We ran GGA-PBEsol on CdHg4ZnSe3Te3 (space group Cm) and found that its mixing energy relative to Cd5ZnSe3Te3 and Hg5ZnSe3Te3 in the Cm structure is -3.104 meV per atom.